Computed values

formula & case & functional & remark & stable charge state at the Si VBM [e] & q at E_F = E_CBM of Si [e] \\
\hline
Si DB with three O nearest neighbours near the Si(110)/SiO2 interface (model #2) & distance from interface 1 into the amorphous SiO2: 3.5 Å & TASK & one site in one model; shallow levels aren't counted & 1 & 0.00 \\